DFT results

At the HSE06+D3 level, Fe2ScSbS5 (P21/m) shows a maximum on-site magnetic moment of 3.35 μ_B, a magnetization of 0.00 T and an E(lowest non-FM order) − E(FM) of -164 meV per magnetic atom.